[HISS] tetragonal Ti2Ni2InBi in I-42d: calculated band gap = 0.46 eV